First-principles data

According to r²SCAN+D3(BJ), Bi_{S} (site 4 of 4) in VWS₂Se₂ [P1, triclinic] (1/8 substitution) has a ΔE_sub of 2.5 eV.

According to HSE03, rock-salt zirconium monocarbide [Fm-3m, cubic] has a density of states within about 0.4 eV of the Fermi energy of 0.117 states/eV per atom.

According to DFT-PBEsol, a (010) film of Rh₂Sc₇Se₂ (~14 Å thick, indexed on the ordered crystal's axes, outermost Rh replaced by Co) has a maximum spin magnetic moment on a single atom of 0.107 Bohr magnetons.

At the hybrid DFT (HSE06) level, the Na₆OTe₂ (10-10) surface [P-3m1, trigonal] (11.8 Å slab) shows an ionization potential of 4.9 eV.